Q: What does rev-vdW-DF2 give for the (100) surface of HfPtPd2 (space group I4/mmm) (7.9 Å film)?
A: The mean density of states in a window of roughly ±0.2 eV centred on E$_F$ is 0.325 states/eV per atom.

Task: estimate the DFT (PBEsol) result for the (100) surface of InNTi$_3$ (space group #12) (17.7 Å thick layer).
Answer: mean density of states in a window of roughly ±0.2 eV centred on E$_F$ 0.819 states/eV per atom

Q: What does N12 give for MgPd$_2$Sr (space group #166)?
A: The mean density of states in a window of roughly ±0.2 eV centred on E$_F$ is 0.421 states/eV per atom and the mean Fermi speed is 6.194 10⁵ m/s.

Task: estimate the DFT (PBEsol) result for the (100) surface of Pd2Zn5 (space group P4/mbm) (8.7 Å film).
Answer: mean density of states in a window of roughly ±0.2 eV centred on E$_F$ 0.391 states/eV per atom

Task: estimate the hybrid DFT (HSE06) result for the (11$\bar{2}$0) surface of CHfInNb (space group #164) (4.8 Å thick layer).
Answer: mean density of states in a window of roughly ±0.2 eV centred on E$_F$ 0.513 states/eV per atom

Q: What does DFT (PBEsol) give for the (100) surface of Ag$_3$SiTe$_4$ (space group #121) (15.4 Å thick layer)?
A: The mean density of states in a window of roughly ±0.2 eV centred on E$_F$ is 0.438 states/eV per atom.

Q: What does DFT (PBEsol) give for the (100) surface of CoNi$_4$ (space group #12) (3.5 Å thick layer)?
A: The mean density of states in a window of roughly ±0.2 eV centred on E$_F$ is 1.705 states/eV per atom, the spin polarization around the Fermi energy is -79.93 % and the largest single-site spin moment (m$_{max}$) is 1.866 μ_B.

Q: What does DFT (r2SCAN) give for Al$_3$CuNi$_4$ (space group #123)?
A: The mean density of states in a window of roughly ±0.2 eV centred on E$_F$ is 0.457 states/eV per atom.

Task: estimate the HISS result for the (100) surface of AgAl$_2$Cu$_4$ (space group #139) (4.5 Å thick layer) (remark: doubtful).
Answer: mean density of states in a window of roughly ±0.2 eV centred on E$_F$ 0.191 states/eV per atom

Q: What does DFT (r2SCAN) give for the (10$\bar{1}$1) surface of Ta$_2$W$_3$ (space group #166) (15.0 Å thick layer)?
A: The mean density of states in a window of roughly ±0.2 eV centred on E$_F$ is 0.604 states/eV per atom.

Q: What does DFT (r2SCAN) give for the (11-20) surface of Co3NiCu2 (space group P-6m2) (4.9 Å film)?
A: The mean density of states in a window of roughly ±0.2 eV centred on E$_F$ is 0.728 states/eV per atom, the spin polarization around the Fermi energy is -58.57 % and the largest single-site spin moment (m$_{max}$) is 2.101 μ_B.

Task: estimate the mBEEF result for Pd6AuSb2 (space group C2/m).
Answer: mean density of states in a window of roughly ±0.2 eV centred on E$_F$ 0.432 states/eV per atom

Task: estimate the optB88-vdW result for the (10-10) surface of BaCa3Pd (space group P63/mmc) (21.1 Å film) (remark: doubtful).
Answer: mean density of states in a window of roughly ±0.2 eV centred on E$_F$ 0.842 states/eV per atom

Q: What does hybrid DFT (HSE06) give for the (110) surface of ZrTaRu (space group I4mm) (11.3 Å film)?
A: The mean density of states in a window of roughly ±0.2 eV centred on E$_F$ is 0.610 states/eV per atom.

Q: What does TASK give for the (10$\bar{1}$0) surface of beta-Po (8.2 Å thick layer)?
A: The mean density of states in a window of roughly ±0.2 eV centred on E$_F$ is 0.196 states/eV per atom.

Task: estimate the DFT (PBEsol) result for the (11$\bar{2}$0) surface of AuCMn$_2$ (space group #166) (5.8 Å thick layer).
Answer: mean density of states in a window of roughly ±0.2 eV centred on E$_F$ 0.589 states/eV per atom, spin polarization around the Fermi energy -24.46 % and largest single-site spin moment (m$_{max}$) 2.615 μ_B